| Compound | Case | Theory | Remark | Result |
|---|---|---|---|---|
| dangling bond of Si3≡Si• type near the Si(001)/HfO2 interface | 0.7 Å into the Si from interface 2, the lower (001) face of Si against HfO2, total charge +1, reaction: Si-H + H on an anion → bare Si + H2 | hybrid DFT (HSE06) | one path at one site in one model; may include a change elsewhere in the stack; this method missed its lab check | forward barrier 1.93 eV; reverse barrier 0.11 eV; reaction energy (final less initial state) 1.82 eV |
| otherwise H-covered Ge(001)-2×1 | reaction SiH3* + H* → SiH2* + H2(g) (elimination from an adsorbed fragment; the group's H leaves with the other site's H) at neighbouring atoms of two dimers in one row (Ge-SiH3 and Ge-H), 2.56 nm² cell | HSE06-D3(BJ)//r²SCAN+rVV10 | not checked against measurements | reaction energy (to the separated products, at the best site found) 1.14 eV |